First-principles data

crystal	system	functional	remark	¹⁷O quadrupolar coupling constant C_Q [MHz]	electric-field-gradient (EFG) asymmetry η
InGaZnO4 quenched into the amorphous state at 3 K ps⁻¹	O atom (neighbours Zn at 2.00 Å (which has 4 O), In at 2.02 Å (5 O), In at 2.11 Å (6 O); 2.62 Å from the defect) at an O vacancy holding two H (charge 0; as two H on metals; the missing O was bonded to 2 In and 1 Ga; nearest metals Ga at 1.9 Å, In at 2.0 Å, In at 2.5 Å, Zn at 3.1 Å and Ga at 3.4 Å)	HSE06 on r2SCAN geometries	such values missed their lab check; a learned potential made the glass	6.04	0.55